First-principles data

(101)-oriented α-cristobalite SiO2 with a single-silanol surface concentration of 4.9 × 10¹⁴ cm⁻², surface O atom (bonded to H, and to C of the adsorbate; accepting an H bond from O, donating an H bond to O; 1.3 Å above the adsorbate-free surface's top heavy atom) beside reacted COF2 (turned into CHF2O2 (with OH from the slab, on Si)), adsorption density 0.61 nm⁻² | r2SCAN+rVV10 (remark: other products may be lower) | O-H bond distance 0.98 Å | interatomic distance of the O-C bond (substrate to adsorbate) 1.35 Å | H···O distance of the donated hydrogen bond 1.80 Å | accepted H-bond length (H···acceptor, O donor) 2.09 Å